Simulation summary

LAK on r²SCAN geometries run on am-In2O3, O atom (bonded to 5 In; 2.48 Å from the defect) at an O vacancy holding two H (charge +2; as one H on metal and a hydroxyl; the missing O was bonded to 3 In; nearest metals In at 2.2 Å, In at 2.3 Å, In at 2.4 Å, In at 3.2 Å and In at 3.2 Å) (remark: such values missed their lab check; a learned potential made the glass) finished: quadrupole coupling C_Q of ¹⁷O = -2.71 MHz
HSE06 on r²SCAN geometries run on amorphous In-Ga oxide (In:Ga = 1:5), In atom (bonded to 6 O at 2.10 to 2.36 Å), defect-free, quenched sample 5 (remark: such values missed their lab check, which had only other elements; a learned potential made the glass) finished: quadrupole coupling C_Q of ¹¹⁵In = 191 MHz
rev-vdW-DF2 run on tmeda adsorbed on Al-terminated NiAl(100), tmeda: tetramethylethylenediamine (remark: this method missed its lab check) finished: adsorption energy (negative if bound) = -1.74 eV, formation energy (against CH4(g), NH3(g) and H2(g)) = 4.00 eV
RPBE//rev-vdW-DF2 run on reaction Ni(acac)* → Ni(CH3C(O)CHC(CH2)O)* + H* on Al-terminated Ni2Al3(10-11), acac: acetylacetonate (remark: the barrier may be too low, as DFT didn't follow the whole path) finished: activation barrier from the adsorbed reactant = 0.35 eV
PBE0-D3(BJ)//ωB97X-D3(BJ) run on pre-reaction complex of the gas-phase protolysis MoCl3F + HF → MoCl2F2 + HCl, 2S+1 = 3 (remark: not checked against measurements) finished: enthalpy at 298 K relative to the separated reactants = -25.8 kJ/mol
DFT-r2SCAN run on heavily doped AlAs (F-43m) with 1.56% substitution of As by Si ([Si] = 3.4×10²⁰ cm⁻³), neutral dopants arranged periodically, cell fixed to the undoped r2SCAN cell (remark: not checked against measurements) finished: mean linear lattice strain if the cell were freed = 0.022 %, linear lattice strain per dopant density = 0.64 Å³, theoretical change in the band gap from the dopants' lattice strain alone = 0.001 eV
LAK on r²SCAN geometries run on amorphous InGaO_x (In/Ga = 1/1), O atom (neighbours Ga at 1.96 Å (which has 4 O), Ga at 2.00 Å (4 O), In at 2.15 Å (5 O), In at 2.23 Å (6 O); 2.98 Å from the defect) at an O vacancy (charge +2; the missing O was bonded to 1 In and 2 Ga; nearest metals In at 2.2 Å, Ga at 2.4 Å, Ga at 2.8 Å, In at 2.9 Å and In at 3.4 Å) (remark: such values missed their lab check; a learned potential made the glass; includes a lasting rearrangement of the glass) finished: quadrupole coupling C_Q of ¹⁷O = 1.79 MHz, field-gradient asymmetry η = 0.55
PBEsol on HSE06 geometries run on rutile titanium dioxide (P4_2/mnm), Pd_Ti, charge +1, spin 1/2, about C1 symmetry, nucleus: Ti with 6 O at 1.89 to 2.04 Å, 4.57 Å from the atom with the most spin (remark: hardly checked against measurements for such a metal; a lower, rearranged state exists) finished: isotropic ⁴⁷Ti hyperfine coupling a = -0.13 MHz, axial ⁴⁷Ti hyperfine coupling b (A∥ = a + 2b) = -0.08 MHz
DFT-HSE06 run on wurtzite GaN (P63mc), Mn on Ga's site next to Si on Ga's site, in its lowest form at each charge (remark: the pair may not be bound; its two charges lie on unlike sites or axes; not checked against measurements) finished: transition level above valence band (+2/+1) = 0.45 eV, pressure coefficient of the transition level's height above the valence band (+2/+1) = 5 meV/GPa, pressure coefficient of the transition level's depth below the conduction band (+2/+1) = 33 meV/GPa
r²SCAN+rVV10 run on zinc blende GaN with Li on 4.17% of the cation sites and Si on 8.33% of the cation sites, stress-free, one quasi-random Ga42Si4Li2N48 cell finished: volume per cation site = 22.22 Å³
HSE06-D3(BJ)//r²SCAN+rVV10 run on Ge(001)-(2×1):H surface, apart from the reacting sites, reaction SbCl3(g) → SbCl2* + Cl* (dissociative adsorption) at the two atoms of one dimer (bare Ge and bare Ge), lateral cell area of 2.56 nm² (remark: not checked against measurements) finished: adsorption energy before reaction (negative if bound) = -0.85 eV, reaction energy (from the separated reactants to the product) = -2.48 eV
DD-r²SCAN run on 4H-silicon carbide (P6_3mc), Al_C, h configuration on the C sublattice, M(q = +1) = 2 μ_B, M(q = 0) = 1 μ_B (remark: the same atoms are lower as another defect; the spin is unsure; from an extrapolated curve; such barriers missed their lab check, and real ones can be far lower) finished: classical capture barrier from the configuration-coordinate curves (electron capture at charge +1) = 1.64 eV, classical capture barrier from the configuration-coordinate curves (hole capture at charge 0) = 0.87 eV
DFT-HSE06 run on ordered AlSb0.125As0.875 (F-43m), H_As, ordered alloy, 24g site, 4 Al neighbours at a mean 2.47 Å finished: distance from the H atom to its nearest neighbour, Al (charge +2) = 1.84 Å, displacement of the H atom from the lattice site (charge +2) = 1.12 Å, distance from the H atom to its nearest neighbour, Al (charge 0) = 1.89 Å, displacement of the H atom from the lattice site (charge 0) = 1.33 Å, distance from the H atom to its nearest neighbour, Al (charge -1) = 1.63 Å, displacement of the H atom from the lattice site (charge -1) = 1.21 Å
RPBE run on iron (Im-3m), Cl–vacancy complex, FM order, CN(Cl–Fe) = 14 finished: vibrational energy ħω of Cl in the fixed host (lowest of three modes) = 7 meV, vibrational energy ħω of Cl in the fixed host (middle of three modes) = 7 meV, vibrational energy ħω of Cl in the fixed host (highest of three modes) = 7 meV
HSE06 on r²SCAN geometries run on am-Ga2O3, O atom (bonded to 3 Ga; 3.54 Å from the defect) at an O vacancy holding one H (charge -1; as H on metal; the missing O was bonded to 3 Ga; nearest metals Ga at 1.9 Å, Ga at 2.0 Å, Ga at 2.2 Å, Ga at 3.0 Å and Ga at 3.2 Å) (remark: such values missed their lab check; a learned potential made the glass; metals trap two of the electrons) finished: quadrupole coupling C_Q of ¹⁷O = 4.59 MHz
r²SCAN with a full core hole run on amorphous InGaO_x (In/Ga = 3/1), O atom (neighbours Ga at 1.94 Å (which has 5 O), In at 2.17 Å (6 O), In at 2.26 Å (5 O), In at 2.26 Å (5 O)), defect-free, melt-quenched sample 8, broadened by 1 eV, energy scale aligned to the experimental peak of ZnO (remark: not checked against measurements; a learned potential made the glass) finished: peak cross-section of the O K-edge absorption (1st of 4 peaks) = 1.10 Mb, peak cross-section of the O K-edge absorption (2nd of 4 peaks) = 0.75 Mb, peak cross-section of the O K-edge absorption (3rd of 4 peaks) = 0.74 Mb, peak cross-section of the O K-edge absorption (4th of 4 peaks) = 0.43 Mb
LAK on r²SCAN geometries run on amorphous In-Ga-Zn oxide (In:Ga:Zn = 3:1:1), In atom (bonded to 6 O; 3.47 Å from the defect) at an O vacancy (charge 0; the missing O was bonded to 1 In and 2 Ga; nearest metals In at 1.4 Å, Ga at 1.8 Å, Ga at 2.3 Å, In at 3.5 Å and In at 3.5 Å) (remark: such values missed their lab check, which had only other elements; a learned potential made the glass; it may ionize in a larger cell) finished: quadrupole coupling C_Q of ¹¹⁵In = 121 MHz
r²SCAN+rVV10 run on Zn0.67Mg0.33O in the flat-layer P6_3/mmc-type hexagonal structure (planarity imposed), cation sites 4.17% occupied by Ce and 4.17% vacant for charge neutrality, zero stress, one Zn28Mg16Ce2O48 special quasirandom structure (SQS) (remark: not checked against measurements) finished: energy relative to the wurtzite phase = 27.2 meV per formula unit
DFT-r2SCAN run on a Si dangling bond (backed by two O and one Si) near the interface of SiO2 on Si(111), 1.4 Å into the amorphous SiO2 from interface 1, total charge 0, reaction: Si-H → bare Si + H in a nearby bond (remark: one path at one site in one model; the end is hardly a minimum; the products have a lower arrangement; the same calculation in HSE06 missed its lab check) finished: reverse barrier = 0.02 eV, reaction energy (final less initial state) = 3.31 eV
DFT-HSE06 run on silicon-I, Au_Si–Ge_Si, total spin moment of 2 μB in the +1 charge state and 3 μB in the 0 charge state (remark: the spin is unsure; such values missed their lab check) finished: emission width at 0 K (electron capture at charge +1) = 0.10 eV, emission width at 0 K (hole capture at charge 0) = 0.10 eV
ωB97M-V/SMD//B3LYP-D4 run on oxidation of the Si-H bond of Si(SiH3)(OH)2-H by H2O2 in F⁻-containing aqueous solution, Si(SiH3)(OH)2-H modelling Si, 1 mol dm⁻³ preassociated etchant, 3 further water molecules treated explicitly, oxidation in more than one elementary step (remark: this method missed its lab check) finished: electronic energy of the reactant complex relative to the separated reactants = -54.8 kJ/mol, electronic energy of the first transition state relative to the separated reactants (Si-O forms and 2 H transfers) = 50.5 kJ/mol, electronic energy of the intermediate relative to the separated reactants (adduct) = -18.5 kJ/mol, electronic energy of the product complex relative to the separated reactants = -505.3 kJ/mol
RPBE ΔSCF on r²SCAN+rVV10 geometries run on bare Pt(111) slab, Si atom (in Cl3Si; bonded to 3 Cl, and to Pt of the surface) of reacted SiHCl3 (split into Cl3Si (on Pt) and H (on Pt)), coverage = 0.94/nm2 (remark: its lab check passed, but had no case like this; other products may be lower) finished: core-level Si 2p3/2 binding energy (from the Fermi level, calibrated to one measured line) = 101.36 eV
PBEsol on r²SCAN geometries run on extra Y atom in hydrogenated amorphous silicon carbide (SiC:H) with 42% H, Fermi level in the centre of the gap (remark: not checked against measurements; the glass is a bond-switching model) finished: most stable charge state = 1 e
DFT (LDA) run on polar o-ZrO2 with 12.5% of the cations replaced by Ho and 3.12% of the O sites left vacant as compensation, cell and ions relaxed to zero stress, single Zr28Ho4O62 SQS cell, single-domain state, 1 along the long axis, 3 along P measured from the fluorite phase (remark: not checked against measurements; a more distorted form of the stress-free polar phase is lower) finished: elastic constant C44 = 68 GPa, elastic constant C55 = 69 GPa, elastic constant C66 = 101 GPa